BaBrI (P3m1) by optB88-vdW => shear modulus (Hill average) 5.29 GPa, Young's modulus (Hill average) 14.00 GPa, elastic constant C11 29.62 GPa, elastic constant C12 11.16 GPa, elastic constant C13 10.43 GPa
Tl₂CrMnCl₆ (P4/mmm) by PET-OMat-S (machine-learned potential) => shear modulus (Hill average) 15.72 GPa, Young's modulus (Hill average) 41.13 GPa, elastic constant C11 56.72 GPa, elastic constant C12 25.53 GPa, elastic constant C13 24.09 GPa, elastic constant C33 60.10 GPa
LiScO₂ (R3̄m) by rigid-ion Morse (force field) => shear modulus (Hill average) 51.76 GPa, Young's modulus (Hill average) 136.3 GPa, elastic constant C11 300.3 GPa, elastic constant C12 105.8 GPa, elastic constant C13 57.78 GPa, elastic constant C33 151.1 GPa
Mg2Ag3Zn (R-3m) by MACE-MPA-0 (machine-learned potential) => shear modulus (Hill average) 29.03 GPa, Young's modulus (Hill average) 76.43 GPa, elastic constant C11 116.8 GPa, elastic constant C12 52.07 GPa, elastic constant C13 44.03 GPa, elastic constant C33 110.8 GPa